Compound; Space group; System; Method; Result
MgYZn2Al; I-4m2; -; OFR2; density of states within about 0.2 eV of the Fermi level 0.422 states/eV per atom
barium orthogermanate; Fddd; on the lattice of Ba2SiO4; DFT (r2SCAN); computed band gap 4.5 eV